{"compound": "Ag4Al3", "space_group": "Immm, #71", "system": "-1% biaxial strain parallel to (001)", "method": "r2SCAN", "lowest zone-center optical phonon frequency (negative if imaginary) [cm^-1]": 58.19}
{"compound": "CaMgPd2Zn", "space_group": "I-4m2, #119", "method": "PBEsol", "K0 [GPa]": 76}